DFT results

r2SCAN predicts that B at the coincidence interface of Ru(0001) with TiN(001) (one solute atom per 1.01 nm², matched at 16:11 surface cells, rotated by 4.3°, TiN strained by 3.1% and -0.2%) (remark: not checked against measurements; an idealized interface, with no sites tried inside the TiN) has a free-surface segregation energy from an interstitial site in bulk Ru (negative if bound) (solute on the Ru fracture surface) of -1.22 eV.